Calculated properties

compound & method & remark & log10 of the rate constant in cm³ molecule⁻¹ s⁻¹ (100 °C, high-pressure limit) & log10 of the rate constant in cm³ molecule⁻¹ s⁻¹ (200 °C, high-pressure limit) & log10 of the rate constant in cm³ molecule⁻¹ s⁻¹ (300 °C, high-pressure limit) & log10 of the rate constant in cm³ molecule⁻¹ s⁻¹ (400 °C, high-pressure limit) \\
\hline
reaction of Ta(CH₃)(NH₂)₂Cl₂ with NH₃ to form Ta(NH₂)₃Cl₂ and CH₄ in the gas phase & transition-state theory with Eckart tunneling on CCSD(T)//ωB97X-D3(BJ) & the same calculation in ωB97M-V missed its lab check on rates; its basis overbinds saddles with such heavy atoms, so the barrier is probably too low & -20.1 & -19.0 & -18.2 & -17.6 \\
the gas-phase abstraction Al(CH3)2Cl + NH2 → Al(CH2)(CH3)Cl + NH3 & transition-state theory with Eckart tunneling on r²SCAN-D4//ωB97X-D3(BJ) & overstated, as the saddle lies below the reactants & -9.2 & -9.2 & -9.3 & -9.5 \\